Simulation summary

1. TlLaSiSe₄ (P2₁/m): r2SCAN+rVV10 d_NN(Si–Se) 2.24 Å, d_NN(La–Se) 3.01 Å, d_NN(Tl–Se) 3.34 Å
2. Tl3LaNd2Te6 (C2/m): r2SCAN+rVV10 d_NN(Nd–Te) 3.18 Å, d_NN(La–Te) 3.22 Å, d_NN(Tl–Te) 3.43 Å
3. VCo₂Pt (P4/mmm): DFT (r2SCAN) d_NN(Co–Pt) 2.60 Å, d_NN(V–Co) 2.60 Å
4. CsNaMnCl₄ (P2₁/m): r2SCAN+U+rVV10 d_NN(Mn–Cl) 2.33 Å, d_NN(Na–Cl) 2.71 Å, d_NN(Cs–Cl) 3.32 Å
5. Mg₃Au₄Ga₂ (C2/m): DFT (r2SCAN) d_NN(Au–Ga) 2.59 Å, d_NN(Mg–Au) 2.76 Å
6. Sr₂NiGe₃ (Fmmm): DFT (r2SCAN) d_NN(Ni–Ge) 2.30 Å, d_NN(Sr–Ge) 3.32 Å
7. Na₂AgNiBr₆ (P1): r2SCAN+U+rVV10 d_NN(Ni–Br) 2.47 Å, d_NN(Ag–Br) 2.63 Å, d_NN(Na–Br) 2.84 Å
8. SrPtGa (P63/mmc): DFT (r2SCAN) d_NN(Pt–Ga) 2.50 Å, d_NN(Sr–Pt) 3.35 Å
9. Cs2NaRuCl6 (P-3m1): r2SCAN+rVV10 d_NN(Ru–Cl) 2.39 Å, d_NN(Na–Cl) 2.67 Å, d_NN(Cs–Cl) 3.57 Å
10. Eu₂CuGe₄O₁₂ (P1̄): DFT (r2SCAN) d_NN(Ge–O) 1.73 Å, d_NN(Cu–O) 1.94 Å, d_NN(Eu–O) 2.30 Å
11. Sr₂CoSbO₆ (I4/mmm): r2SCAN+U d_NN(Co–O) 1.89 Å, d_NN(Sb–O) 1.96 Å, d_NN(Sr–O) 2.78 Å
12. Sc₃Sn₂ (P4/mbm): DFT (r2SCAN) Sn–Sn nearest-neighbor distance 2.93 Å, d_NN(Sc–Sn) 2.94 Å
13. PbSnH2Cl8 (C2/m): r2SCAN+rVV10 d_NN(H–Cl) 1.34 Å, d_NN(Sn–Cl) 2.40 Å, d_NN(Pb–Cl) 2.87 Å
14. Sr₈Rh₃TiO₁₆ (I4̄2m): DFT (r2SCAN) d_NN(Ti–O) 1.92 Å, d_NN(Rh–O) 1.96 Å, d_NN(Sr–O) 2.46 Å
15. RhPt2Zn3 (P4/mmm): DFT (r2SCAN) d_NN(Rh–Zn) 2.57 Å, d_NN(Pt–Zn) 2.63 Å
16. Mg₃Pd₇As₄ (C2/m): DFT (r2SCAN) d_NN(Pd–As) 2.46 Å, d_NN(Mg–Pd) 2.77 Å, d_NN(Mg–As) 2.78 Å
17. Y₄Te₃Se₂S₂ (C2/m): r2SCAN+rVV10 d_NN(Y–S) 2.73 Å, Te–Te nearest-neighbor distance 2.79 Å, d_NN(Y–Se) 2.79 Å, d_NN(Y–Te) 3.08 Å
18. CsK₂GaBi₂ (Ibam): r2SCAN+rVV10 d_NN(Ga–Bi) 2.84 Å, d_NN(K–Bi) 3.46 Å, Cs–Cs nearest-neighbor distance 3.75 Å
19. NH₄CaBr₃ (P2₁): r2SCAN+rVV10 d_NN(N–H) 1.02 Å, d_NN(H–Br) 2.42 Å, d_NN(Ca–Br) 2.85 Å
20. Cu₆GaGe (Pmm2): DFT (r2SCAN) Cu–Cu nearest-neighbor distance 2.56 Å, d_NN(Cu–Ga) 2.56 Å, d_NN(Cu–Ge) 2.57 Å
21. C14H16N14Zn (C2/m): r2SCAN+rVV10 d_NN(C–H) 1.08 Å, N–N nearest-neighbor distance 1.17 Å, d_NN(C–N) 1.32 Å, d_NN(Zn–N) 2.15 Å
22. V3ZnC (Cmcm): DFT (r2SCAN) d_NN(V–C) 1.98 Å, d_NN(V–Zn) 2.59 Å
23. Mg₂Cu₃Ga₄ (Fmmm): DFT (r2SCAN) Cu–Cu nearest-neighbor distance 2.49 Å, d_NN(Cu–Ga) 2.49 Å, d_NN(Mg–Ga) 2.89 Å
24. PuPdIn (P63/mmc): DFT (r2SCAN) d_NN(Pd–In) 2.88 Å, Pu–Pu nearest-neighbor distance 2.93 Å